DFT results

Formula, Symmetry, Case, Theory, Result
AgPt(101̄1), R3̄m, 9.6 Å thick film, DFT-HSE06, density of states within about 0.2 eV of the Fermi energy 0.507 states/eV per atom
F₆Mn₂Sn, P3̄1m, -, DFT-HSE06, theoretical max. energy gap near E_F 4.068 eV; theoretical energy gap between occupied and unoccupied states 4.068 eV; largest on-site spin moment 4.471 Bohr magnetons